| Crystal | Space group | System | Functional | Remark | Formation energy [eV] |
|---|---|---|---|---|---|
| BaO₂ | Immm, orthorhombic | neutral missing O atom, -1.6% biaxial (100) strain, 24-atom supercell, O-rich conditions | DFT-PBEsol | - | 0.8 |
| GaB2As3 | P3m1 | neutral B-on-As antisite (site 5 of 6), 36-atom cell, from the pure elements | DFT (LDA) | doubtful: it includes the strain energy of another functional's geometry | 2.2 |
| SnSi₄C₅ | P3m1, trigonal | neutral missing Si atom (site 1 of 4), vs. pure elements, 30 atoms/cell | MACE-MPA-0+D3(BJ) (machine-learned potential) | - | 5.8 |
| Mo₂W₂S₃Se₅ | P3m1, trigonal | neutral Se on the W site (next to 3 S and 3 Se), vs. pure elements, 36 atoms/cell | PBE+D3(BJ) | - | 5.2 |
| SnGe₂S₃ | P3m1, trigonal | neutral missing Ge atom (site 2 of 2), vs. pure elements, 24 atoms/cell | PET-OMAD-S (machine-learned potential) | - | 0.3 |
| SnZrHf₂O₈ | Pmmm, orthorhombic | neutral missing Hf atom (site 2 of 2), vs. pure elements, 24 atoms/cell | vdW-DF | doubtful: it includes the strain energy of another functional's geometry | 17.2 |
| LiSbSe₂ | P2₁/m, monoclinic | neutral Sb interstitial, vs. pure elements, 32 atoms/cell | DFT-PBEsol | doubtful: it includes the strain energy of another functional's geometry | 0.9 |
| Zr3CN | R-3 | neutral C-on-N antisite, 30-atom cell, from the pure elements | DFT-r2SCAN | - | 2.0 |
| SnGe₄STe₄ | Cm, monoclinic | neutral missing Te atom (site 1 of 4), vs. pure elements, 30 atoms/cell | PET-OMat-S (machine-learned potential) | - | 1.5 |
| rhombohedral InSe | - | neutral missing Se atom (site 2 of 2), 28-atom simulation cell, Se-rich chemical potentials | r²SCAN+D3(BJ) | - | 2.6 |
| Ti₃ZrN₄ | Pm3̄m, cubic | neutral missing Ti atom, vs. pure elements, 32 atoms/cell | LAK | doubtful: it includes the strain energy of another functional's geometry | 2.2 |
| Ag₃As | P6₃cm, hexagonal | neutral missing Ag atom (site 3 of 4), 24-atom simulation cell, Ag-rich chemical potentials | DFT-PBEsol | - | 0.2 |
| wurtzite AlN | P63mc | neutral H interstitial, 48-atom cell, N-rich | MACE-MPA-0 (machine-learned potential) | - | 1.8 |
| ZnMgO₂ | I4₁/amd, tetragonal | neutral missing O atom, vs. pure elements, 32 atoms/cell | DFT-PBEsol | - | 5.1 |
| Ge₄SSe₃ | Pm, monoclinic | neutral Se on the Ge site (site 3 of 4), vs. pure elements, 32 atoms/cell | DFT (LDA) | doubtful: it includes the strain energy of another functional's geometry | 1.3 |
| GeSiO₄ | Pc, monoclinic | neutral missing Si atom, vs. pure elements, 24 atoms/cell | DFT-PBEsol | - | 15.0 |